Calculated properties

[PBEsol on HSE06 geometries] m-hafnium dioxide, iron interstitial (Fe_{i}), charge +1, spin 3/2, about Ci symmetry, nucleus: Hf with 7 O at 2.03 to 2.26 Å, 4.68 Å from the atom with the most spin, mean of 2 alike: net spin on the atom (in its Voronoi cell) = 0.003 electrons
[DD-PBE0 on HSE06 geometries] beta-Si3N4 [P63/m], Y on Si's site, charge 0, spin 1/2, about Cs symmetry, nucleus: Y with 5 N at 2.08 to 2.84 Å, part of the defect, 2.17 Å from the atom with the most spin: net spin on the atom (in its Voronoi cell) = -0.006 electrons